Simulation summary

With hybrid DFT (HSE06), we obtain for BeSiO3 (Pbcm) a calculated energy gap of 7.5 eV. With DFT (r2SCAN), we obtain for Cs2NaLaP2 (cesium sodium lanthanum phosphide) (P-4m2, no. 115) a mass per unit volume of 3.90 g/cm3, an E_compound − E_competing phases of -23 meV/atom and a crystal binding energy relative to isolated atoms of 3.06 eV per atom. Calculations on PaIr2Ga (P63/mmc) with DFT (r2SCAN) yield an average volume per atom of 18 Å³/atom. Calculations on KSb2O3Br (R3m, no. 160) with r2SCAN+rVV10 yield a formation energy per atom of -1.5 eV per atom. With DFT-PBE, we obtain for KPbLuF6 (potassium lead lutetium fluoride) (Cmc2_1, no. 36) a magnetic moment per atom of 0.0 μB/atom. When PbO2 (plattnerite, P42/mnm) is measured, the formation enthalpy is -277.4 kJ/mol (298.15 K). Calculations on fluorite-type plumbic oxide with DFT (r2SCAN) yield a formation energy per atom of -0.8 eV per atom. With DFT (r2SCAN), we obtain for Lu3HfN4 (Pm-3m) a mass per unit volume of 12.42 g/cm3, a crystal binding energy relative to isolated atoms of 6.85 eV per atom and a N(E_F) of 0.12 per eV per atom. Calculations on MnSi(BO3)2 (R-3, no. 148) (start: r²SCAN) with spin-polarised G0W0 from r2SCAN (with PBEsol+U's spin-orbit coupling added) yield a QP gap E_g (G0W0/r2SCAN, with spin-orbit interaction) of 7.52 eV, a splitting between majority- and minority-spin CBMs in r²SCAN-based G0W0 with spin-orbit interaction of 0.00 eV and an E(lowest empty d) − E_CBM (G₀W₀/r²SCAN + SOC) of 0.19 eV. Calculations on BiCuF6 (bismuth copper fluoride) (P-1, no. 2) with DFT (r2SCAN) yield a formation energy per atom of -2.1 eV per atom. With DFT (r2SCAN), we obtain for TlSr2SbO6 (P21/c) a magnetic moment per atom of 0.0 μB/atom. As measured, Ti3P (P42/n) has a density of 4.64 g/cm³ (X-ray). Calculations on Ti3P (titanium phosphide) (Pm-3n, no. 223) with DFT (r2SCAN) yield a mass per unit volume of 4.92 g/cm3, a crystal binding energy relative to isolated atoms of 4.97 eV per atom and a N(E_F) of 1.388 per eV per atom. With DFT (r2SCAN), we obtain for zinc aluminum sulfide (I-4, no. 82) a formation energy per atom of -1.2 eV per atom. With r2SCAN+U, we obtain for Y2MnFeO6 (P21/c) a largest atomic magnetic moment of 3.94 μB, a μ_0M of 0.00 T and an energy of the lowest non-ferromagnetic order relative to the ferromagnetic state of -73 meV per magnetic atom. With r2SCAN+U+rVV10, we obtain for FeCrBr4 (P21/c) a formation energy per atom of -0.9 eV per atom. Calculations on SrBiS2F (P4/nmm, no. 129) with r2SCAN+rVV10 yield a mass per unit volume of 5.58 g/cm3, an E_compound − E_competing phases of -16 meV/atom and a crystal binding energy relative to isolated atoms of 4.33 eV per atom. Calculations on AcTh2PS4 (P2_1/c, no. 14) with hybrid DFT (HSE06) yield a calculated energy gap of 1.4 eV. With DFT (r2SCAN), we obtain for TaMoC (tantalum molybdenum carbide) (Pca2_1, no. 29) an average volume per atom of 13 Å³/atom. With hybrid DFT (HSE06), we obtain for NaBa2LuO2(O2)2 (C2, no. 5) a calculated energy gap of 5.0 eV. With r2SCAN+U, we obtain for MnSbO4 (P2_1/c, no. 14) (remark: the magnetic order is undecided) a largest atomic magnetic moment of 3.38 μB, a μ_0M of 0.71 T and an energy of the lowest non-ferromagnetic order relative to the ferromagnetic state of 1 meV per magnetic atom. Calculations on Ca3PCl3 (Pm-3m) with a fit to the RPA's screening (on r2SCAN's bands) yield a screening wave vector of 1.23 Å⁻¹. With DFT (r2SCAN), we obtain for Sr2IrVO6 (strontium iridium vanadium oxide) (Fm-3m, no. 225) a calculated energy gap of 0.4 eV. Calculations on intermetallic HfNiBi (F-43m, no. 216) with DFT (r2SCAN) yield a magnetic moment per atom of 0.0 μB/atom. With r2SCAN+U, we obtain for double perovskite Sr2NiIrO6 (P2_1/c, no. 14) a calculated E_g (direct) of 0.87 eV. With DFT-PBE, we obtain for Ti3Re3Si2B (P-62m, no. 189) a formation energy per atom of -0.7 eV per atom.